First-principles data

| crystal | symmetry | case | theory | remark | result |
|---|---|---|---|---|---|
| rhombohedral NaAgNb2O6 | #146 | - | SevenNet-l3i5 (machine-learned potential) | - | softest optical mode frequency at q = 0 (negative if unstable) 62.27 cm⁻¹ |
| cubic HfOs | #221 | +2% biaxial strain in the (111) plane, other dimensions held | MACE-MPA-0 (machine-learned potential) | - | softest optical mode frequency at q = 0 (negative if unstable) 117.1 cm⁻¹ |
| rhombohedral ordered Mg0.5Zn0.5O | #166 | +1% uniaxial strain along [11-20], other dimensions held | PBEsol | - | softest optical mode frequency at q = 0 (negative if unstable) 108.0 cm⁻¹; mean electronic dielectric constant ε_∞ 4.133; n_avg (long-wavelength limit, mean over directions) 2.033 |
| 2H-CuGaO2 | P63/mmc | +3% biaxial strain in the (0001) plane, other dimensions held | PET-OMAD-S+D3(BJ) (machine-learned potential) | - | softest optical mode frequency at q = 0 (negative if unstable) 49.74 cm⁻¹ |
| hexagonal RbZrBr3 | #194 | - | PET-OMat-S (machine-learned potential) | - | softest optical mode frequency at q = 0 (negative if unstable) -39.54 cm⁻¹ |
| orthorhombic Al2NP | #31 | - | PBE+D3(BJ) | - | softest optical mode frequency at q = 0 (negative if unstable) 93.93 cm⁻¹ |
| α-LiAlO2 | - | - | RPBE | - | softest optical mode frequency at q = 0 (negative if unstable) 218.7 cm⁻¹; mean electronic dielectric constant ε_∞ 3.096 |
| rock-salt ScN | #225 | +1.5% shear strain between [001] and [110] | PBE | - | softest optical mode frequency at q = 0 (negative if unstable) 280.9 cm⁻¹ |
| γ-GaSe | R3m | -1% biaxial strain in the (0001) plane | PBE+D3(BJ) | - | softest optical mode frequency at q = 0 (negative if unstable) 55.05 cm⁻¹ |
| orthorhombic SnSe | #63 | - | rVV10 | - | softest optical mode frequency at q = 0 (negative if unstable) -55.17 cm⁻¹ |
| rhombohedral ordered Sn0.2Si0.8C | #160 | - | PBEsol | - | softest optical mode frequency at q = 0 (negative if unstable) 98.14 cm⁻¹ |
| tetragonal TiSnS4 | #82 | - | PBEsol | - | softest optical mode frequency at q = 0 (negative if unstable) 72.89 cm⁻¹ |
| monoclinic In2Ni3Sn2 | #12 | - | PET-OMat-S (machine-learned potential) | doubtful: it relaxed to a cell whose proportions differ from the given one's by over 8% | softest optical mode frequency at q = 0 (negative if unstable) 38.82 cm⁻¹ |
| trigonal ordered GaAs0.5Sb0.5 | #156 | - | PBE | - | softest optical mode frequency at q = 0 (negative if unstable) 45.23 cm⁻¹ |
| rhombohedral SrSc2ZrO6 | #155 | - | rigid-ion Morse (force field) | - | softest optical mode frequency at q = 0 (negative if unstable) -236.9 cm⁻¹ |
| hexagonal MnSe | #194 | at 8 GPa | PBEsol | not the ground state | softest optical mode frequency at q = 0 (negative if unstable) 151.2 cm⁻¹ |